Compound	Symmetry	Case	Functional	Remark	CQ(⁴⁵Sc) [MHz]
hafnium zirconate	Pc, #7	defect pair of a H interstitial and substitutional Sc on the Hf site (H_i–Sc_Hf), polar orthorhombic phase, Hf and Zr in alternate (001) planes, charge +1, spin 1/2, about C1 symmetry, nucleus: Sc with 7 O at 2.05 to 2.32 Å and 1 H at 2.28 Å, part of the defect, 2.15 Å from the atom with the most spin	DD-PBE0 on HSE06 geometries	not checked against measurements	-16.1